Calculated properties

Ca2Ag17 (R-3m), (12-32) surface by DFT-r2SCAN => surface energy 0.89 J/m²
La8PdTa6WO32 (P1), (01-1) surface by DFT-r2SCAN => surface energy 1.26 J/m²